Computed values

Task: estimate the PBEsol result for monoclinic Bi<sub>5</sub>GaHg<sub>2</sub> in Cm, #8.
Answer: theoretical density 11.31 g/cm^3, mean NN distance 3.013 Å, lattice constant a 9.993 Å, b-axis length 8.775 Å, unit-cell edge length c 6.871 Å and β (conventional cell) 132.4 °

Task: estimate the PBEsol result for orthorhombic PbGe<sub>2</sub>SSe<sub>2</sub> in Imm2, #44.
Answer: V/N 23 Å3/atom

Q: What does r²SCAN give for tetragonal HfTl<sub>2</sub>MgTe<sub>4</sub> in I-42m, #121?
A: The lattice constant a is 8.756 Å, the unit-cell edge length c is 7.142 Å, the theoretical density is 6.805 g/cm^3 and the mean NN distance is 2.957 Å.

Q: What does PBEsol give for orthorhombic Mg<sub>5</sub>Eu in Cmmm, #65 (remark: not the ground state)?
A: The magnetic moment per atom is 1.2 Bohr magnetons per atom.

Task: estimate the B3LYP result for cubic NiLuLiSi in F-43m, #216.
Answer: softest optical mode frequency at q = 0 (negative if unstable) 161.0 cm⁻¹

Task: estimate the PBEsol result for tetragonal Pd<sub>4</sub>Si in P4/nmm, #129.
Answer: electronic DOS in a window of about ±0.2 eV centered on the Fermi energy 0.393 states/eV per atom

Q: What does PBEsol give for trigonal Sn<sub>4</sub>Si<sub>7</sub>C in P3m1, #156?
A: The V/N is 23 Å3/atom.

Q: What does LDA give for CrAs2Se6 in R3 (+0.8% biaxial strain in the (0001) plane) (remark: doubtful: the run may have ended in a false, metastable or unconverged electronic or spin state)?
A: The magnetic moment per atom is 0.0 Bohr magnetons per atom.

Q: What does LDA give for monoclinic InTlSe in C2/m, #12 (+1% isotropic strain within the (001) plane)?
A: The electronic DOS in a window of about ±0.2 eV centered on the Fermi energy is 0.234 states/eV per atom.

Task: estimate the OFR2 result for trigonal Cr<sub>6</sub>N in P-31m, #162.
Answer: calculated band gap 0.0 eV

Task: estimate the SOGGA result for CaCuBi in Pnma.
Answer: V/N 23 Å3/atom

Task: estimate the HSEsol result for tetragonal ZnCd<sub>2</sub>Mg<sub>3</sub>Te<sub>6</sub> in P-4m2, #115.
Answer: electron band mass 0.14 m_e

Q: What does WC give for tetragonal SnCuSb<sub>2</sub> in I-42d, #122 (at 4.5 GPa)?
A: The electronic DOS in a window of about ±0.2 eV centered on the Fermi energy is 0.481 states/eV per atom.

Task: estimate the PBEsol result for monoclinic CmS<sub>2</sub> in P2<sub>1</sub>/m, #11 (-0.8% uniaxial strain parallel to [001]).
Answer: largest normal-mode wavenumber at the simulation cell's Brillouin-zone center 305.1 cm⁻¹, largest local spin magnetic moment μ<sub>spin</sub> 6.536 μ_B, energy relative to the unstrained structure 0.547 meV/atom and stress along the uniaxial loading direction (positive for tension) -1.119 GPa

Task: estimate the rev-vdW-DF2 result for monoclinic VBiSe<sub>4</sub> in C2/m, #12.
Answer: ΔE<sub>f</sub> -0.4 eV atom⁻¹

Task: estimate the HSE06 result for Ir5NiCu4 in P3m1.
Answer: V/N 13 Å3/atom

Task: estimate the HSE06 result for monoclinic TlK<sub>2</sub>CsCl<sub>4</sub> in P2/m, #10.
Answer: energy at which optical absorption first reaches 10 per micrometre 5.328 eV, R(589 nm) 6.806 %, 589 nm refractive index 1.706, optical extinction coefficient at a wavelength of 589 nm 0.000, 193 nm refractive index 2.042 and optical extinction coefficient at a wavelength of 193 nm 0.879

Q: What does r²SCAN give for 2H-TaS<sub>2</sub> (remark: doubtful: it includes the strain energy of another functional's geometry)?
A: The relative total energy (P42/mnm phase taken as zero) is -149.1 meV/atom.

Q: What does HSE06+D3(BJ) give for C5H5BO4 in P21/c?
A: The calculated band gap is 3.7 eV.

Q: What does PBEsol give for orthorhombic Na<sub>2</sub>RbP in Pmmn, #59?
A: The bulk modulus K is 17 GPa.

Q: What does PET-OMAD-S (machine-learned potential) give for tetragonal Al<sub>3</sub>V<sub>4</sub> in I4/mmm, #139 (remark: without LO-TO splitting)?
A: The top zone-centre optical mode is 363 cm⁻¹.

Task: estimate the r²SCAN result for rhombohedral Nb<sub>3</sub>Hf<sub>4</sub>C<sub>6</sub> in R-3m, #166 (with the lattice vectors of Al<sub>4</sub>Nb<sub>3</sub>C<sub>6</sub>).
Answer: mean NN distance 2.077 Å and average distance from the Hf site to the atoms in its nearest-neighbour shell 2.035 Å

Task: estimate the OFR2 result for ZrIn3 in I4/mmm.
Answer: V/N 22 Å3/atom

Task: estimate the HSE06 result for tetragonal FeCuS<sub>2</sub> in I-4, #82 (+1.5% uniaxial strain parallel to [001]).
Answer: magnetic moment per atom 0.0 Bohr magnetons per atom

Task: estimate the rVV10 result for cubic NbFeF<sub>6</sub> in Fm-3m, #225.
Answer: elastic stiffness c44 11.74 GPa, largest local spin magnetic moment μ<sub>spin</sub> 3.473 μ_B, ν (Hill average) 0.369, longitudinal wave speed c<sub>L</sub> in a polycrystal 5.835 km s⁻¹, transverse wave speed c<sub>T</sub> in a polycrystalline solid 2.661 km s⁻¹ and Debye temperature from elastic constants 350.3 K

Task: estimate the PBEsol+DMFT result for HfMnCrO6 in P312.
Answer: calculated band gap 0.0 eV

Task: estimate the r²SCAN result for ZrNb3Si2 in Fmm2.
Answer: lattice constant a 5.153 Å, b-axis length 8.967 Å, unit-cell edge length c 8.794 Å, theoretical density 6.965 g/cm^3, mean NN distance 2.645 Å and min. Nb–1NN distance 2.660 Å

Task: estimate the HSE06 result for tetragonal InPt<sub>2</sub>Ti<sub>2</sub>Sb in I-42d, #122 (-1.2% isotropic strain within the (001) plane).
Answer: lattice constant a 6.085 Å, unit-cell edge length c 12.53 Å, theoretical density 10.34 g/cm^3, mean NN distance 2.649 Å, min. Ti–1NN distance 2.650 Å and longest Ti bond length in the first coordination shell 3.200 Å

Task: estimate the MACE-MPA-0 (machine-learned potential) result for trigonal Hg<sub>3</sub>Mg<sub>3</sub>Se<sub>5</sub>Te in P3m1, #156.
Answer: ΔE<sub>f</sub> -0.7 eV atom⁻¹

Q: What does MACE-MPA-0 (machine-learned potential) give for Ta2Cr in I4/mmm (-0.5% uniaxial strain along [110])?
A: The energy relative to the unstrained structure is 0.247 meV/atom and the stress along the uniaxial loading direction (positive for tension) is -0.983 GPa.

Q: What does HSE06 give for cubic GaZr<sub>3</sub>C in Pm-3m, #221?
A: The softest optical mode frequency at q = 0 (negative if unstable) is 117.6 cm⁻¹.

Q: What does WC give for tetragonal In<sub>2</sub>Ni<sub>3</sub>PdZr<sub>2</sub> in P-4m2, #115?
A: The ΔE<sub>f</sub> is -0.5 eV atom⁻¹.